First-principles data

crystal	space group	case	theory	result
ruthenium monosilicide	Cmcm, orthorhombic	constrained to the PtSi lattice	r²SCAN	density of states within about 0.2 eV of the Fermi level 0.841 states/eV per atom; mean Fermi velocity 4.091 10⁵ m/s; Drude plasma energy (mean over directions) 5.481 eV; resistivity times mean free path, ρλ (mean over directions) 8.633 10⁻¹⁶ Ω m²
Mo2IrSi3	P4/mmm, tetragonal	-	vdW-DF-cx	density of states within about 0.2 eV of the Fermi level 0.635 states/eV per atom
CoPt2Sn	P4/mmm, tetragonal	constrained to the RhPt2Sn lattice	MVS	density of states within about 0.2 eV of the Fermi level 1.012 states/eV per atom; mean Fermi velocity 2.295 10⁵ m/s; spin polarisation near the Fermi level -69.78 %; largest spin moment on one atom 1.918 μB
Ba4PC	P2/m, monoclinic	-	r²SCAN	density of states within about 0.2 eV of the Fermi level 0.698 states/eV per atom
YNi2Si2	I4/mmm, tetragonal	under biaxial strain of -1% in the (110) plane	GGA-PBEsol	density of states within about 0.2 eV of the Fermi level 0.600 states/eV per atom; energy relative to the unstrained cell 2.309 meV/atom; mean in-plane stress, positive in tension -2.522 GPa
ScPtPdIn	F-43m, cubic	under biaxial strain of -3.6% in the (111) plane	HSE	density of states within about 0.2 eV of the Fermi level 0.370 states/eV per atom; mean Fermi velocity 8.371 10⁵ m/s; energy relative to the unstrained cell 39.34 meV/atom; mean in-plane stress, positive in tension -10.15 GPa
Hf4PtPd	P4/mmm	+2.4% uniaxial strain along [001], other dimensions held	TM	density of states within about 0.2 eV of the Fermi level 0.587 states/eV per atom; uniaxial stress, positive in tension 4.152 GPa
IrCu8	I4/mmm	-1.5% uniaxial strain along [110]	GGA-PBEsol	density of states within about 0.2 eV of the Fermi level 0.461 states/eV per atom; energy relative to the unstrained cell 0.641 meV/atom; uniaxial stress, positive in tension -1.130 GPa
RuIr	P-6m2, hexagonal	-	HSE	density of states within about 0.2 eV of the Fermi level 0.660 states/eV per atom; mean Fermi velocity 7.115 10⁵ m/s
PbSi3	C2/m, monoclinic	-	GGA-PBEsol	density of states within about 0.2 eV of the Fermi level 0.119 states/eV per atom
KAg2	Imma, orthorhombic	constrained to the KIn2 lattice	SOGGA	density of states within about 0.2 eV of the Fermi level 0.350 states/eV per atom
SrPd7	Fm-3m	on the lattice of CaPd7	GGA-PBEsol	density of states within about 0.2 eV of the Fermi level 1.338 states/eV per atom
Ti6C	P-31m, trigonal	constrained to the Ti6N lattice	LDA	density of states within about 0.2 eV of the Fermi level 0.965 states/eV per atom
Sc2HfCu	P4/mmm, tetragonal	[001] axis strained by +1%, remaining dimensions unchanged	LDA	density of states within about 0.2 eV of the Fermi level 0.993 states/eV per atom; mean Fermi velocity 2.866 10⁵ m/s
Sr2MnO3	Immm	-1% uniaxial strain along [010]	r²SCAN	density of states within about 0.2 eV of the Fermi level 0.110 states/eV per atom; spin polarisation near the Fermi level 5.66 %; largest spin moment on one atom 3.181 μB; energy relative to the unstrained cell 1.065 meV/atom; uniaxial stress, positive in tension -2.092 GPa
Mg2ScPd3	P4/mmm, tetragonal	uniaxially strained by +1.5% along [110]	rev-vdW-DF2	density of states within about 0.2 eV of the Fermi level 0.467 states/eV per atom; energy relative to the unstrained cell 1.710 meV/atom; uniaxial stress, positive in tension 1.765 GPa
NiSnGe	F-43m, cubic	-	WC	density of states within about 0.2 eV of the Fermi level 0.388 states/eV per atom; mean Fermi velocity 8.022 10⁵ m/s
Cu2Ga2S3Se	R3m	-	LDA	density of states within about 0.2 eV of the Fermi level 0.610 states/eV per atom
EuIrGe2	R-3m	-	GGA-PBEsol	density of states within about 0.2 eV of the Fermi level 1.062 states/eV per atom; mean Fermi velocity 2.343 10⁵ m/s; spin polarisation near the Fermi level 56.32 %; largest spin moment on one atom 6.620 μB; Poisson's ratio (Hill average) 0.343; longitudinal speed of sound in a polycrystal 3.695 km/s
HfCuSn	P63mc	-2% uniaxial strain along [1-100]	GGA-PBEsol	density of states within about 0.2 eV of the Fermi level 0.392 states/eV per atom; energy relative to the unstrained cell 3.996 meV/atom; uniaxial stress, positive in tension -3.566 GPa
antiperovskite Sc3InN	Pm-3m	-3.6% uniaxial strain along [110], other dimensions held	LDA	density of states within about 0.2 eV of the Fermi level 0.453 states/eV per atom
MnAu2Ga	Fm-3m, cubic	uniaxially strained by +2.4% along [110]	r2SCAN+rVV10	density of states within about 0.2 eV of the Fermi level 0.355 states/eV per atom; mean Fermi velocity 9.191 10⁵ m/s; spin polarisation near the Fermi level -21.04 %; largest spin moment on one atom 4.203 μB
HfTiTaSn	P4mm	-	r2SCAN+SOC	density of states within about 0.2 eV of the Fermi level 0.615 states/eV per atom; mean Fermi velocity 3.968 10⁵ m/s
HgTlF6	P-1	-	HSE06+D3(BJ)	density of states within about 0.2 eV of the Fermi level 0.529 states/eV per atom
Ti4GePN2	P-6m2, hexagonal	-	HISS	density of states within about 0.2 eV of the Fermi level 0.307 states/eV per atom
Hf2TaCN2	I4/mmm, tetragonal	-	optB88-vdW	density of states within about 0.2 eV of the Fermi level 0.267 states/eV per atom
Sc4SnN2Se	P-6m2	-	r²SCAN	density of states within about 0.2 eV of the Fermi level 0.349 states/eV per atom
HfNbSi2C4	P3m1, trigonal	-	optB88-vdW	density of states within about 0.2 eV of the Fermi level 0.376 states/eV per atom
Zn3TiRh4	P4/mmm, tetragonal	-	BEEF-vdW	density of states within about 0.2 eV of the Fermi level 0.392 states/eV per atom
LaAuGa6	P4/mmm, tetragonal	under biaxial strain of -2% in the (100) plane	HSE	density of states within about 0.2 eV of the Fermi level 0.187 states/eV per atom; mean in-plane stress, positive in tension -3.107 GPa
HgInPTe	R3m, rhombohedral	-	r2SCAN+SOC	density of states within about 0.2 eV of the Fermi level 0.018 states/eV per atom
Ti3Ru	Immm, orthorhombic	under biaxial strain of +1% in the (001) plane	GGA-PBEsol	density of states within about 0.2 eV of the Fermi level 1.104 states/eV per atom; mean Fermi velocity 2.710 10⁵ m/s; energy relative to the unstrained cell 2.687 meV/atom; mean in-plane stress, positive in tension 2.790 GPa